DFT results

Within PBEsol, HfZr₂O₆ (Immm, no. 71) (under 8 GPa) (remark: doubtful) is found to have a hole conductivity effective mass (directional harmonic mean) of 0.699 m₀.
Within GLLB-SC, ordered ZnSn₀.₅Ge₀.₅O₃ (R3, no. 146) (+2.25% (0001) biaxial strain) (remark: doubtful) is found to have a hole conductivity effective mass (directional harmonic mean) of 3.525 m₀.
Within PBE+D3(BJ), Cs₂CdPbBr₆ (Fm3̄m, no. 225) (+1% (001) biaxial strain) is found to have a hole conductivity effective mass (directional harmonic mean) of 0.542 m₀, an E_strain of 1.225 meV per atom and a mean in-plane normal stress in the tension-positive convention of 0.505 GPa.
Within GLLB-SC, ordered Hf₀.₇₅Zr₀.₂₅O₂ (P4̄m2, no. 115) (remark: doubtful) is found to have a hole conductivity effective mass (directional harmonic mean) of 1.777 m₀.
ordered PbZr₀.₅Ti₀.₅O₃ (Pmm2, no. 25) (+1.12% shear deformation between [100] and [001]) was studied in PBE (remark: doubtful), where its hole conductivity effective mass (directional harmonic mean) equals 0.578 m₀.
ScInAl2O6 (R3) was studied in PBE (remark: doubtful), where its hole conductivity effective mass (directional harmonic mean) equals 4.358 m₀.
Al₂AsPO₈ (P222, no. 16) (-2.4% (100) biaxial strain) was studied in PBE+D3(BJ), where its hole conductivity effective mass (directional harmonic mean) equals 4.517 m₀, its E_strain equals 6.885 meV per atom and its mean in-plane normal stress in the tension-positive convention equals -2.890 GPa.
Within PBEsol, orthorhombic MgGeN2 (Pna21) (+3% biaxial strain in the (001) plane) is found to have a hole conductivity effective mass (directional harmonic mean) of 0.524 m₀, an E_strain of 20.07 meV per atom and a mean in-plane normal stress in the tension-positive convention of 8.806 GPa.
ordered Ge₀.₇₅Si₀.₂₅O₂ (C2, no. 5) was studied in PBEsol, where its hole conductivity effective mass (directional harmonic mean) equals 2.917 m₀.
Within PBEsol, ordered Ga₀.₅Sc₀.₅BN₂ (Cm, no. 8) is found to have a hole conductivity effective mass (directional harmonic mean) of 1.199 m₀.
HfSiO4 (Fmmm) (-2.4% uniaxial strain along [010], other dimensions held) was studied in PBEsol, where its hole conductivity effective mass (directional harmonic mean) equals 1.792 m₀, its E_strain equals 5.521 meV per atom and its axial stress under uniaxial loading (tensile positive) equals -2.904 GPa.
Within PBE+D3, BaGeO₃ (R32, no. 155) (remark: doubtful) is found to have a hole conductivity effective mass (directional harmonic mean) of 2.134 m₀.